Computed values

Task: estimate the PBE+D3(BJ) result for a free-standing 2D crystal of Pt2STe (180°-twisted bilayer, S-on-Pt stacking).
Answer: lattice constant a 3.748 Å, mean distance to the nearest neighbour 2.465 Å, height between the outermost atoms 10.53 Å and spacing of the two layers' centres 6.594 Å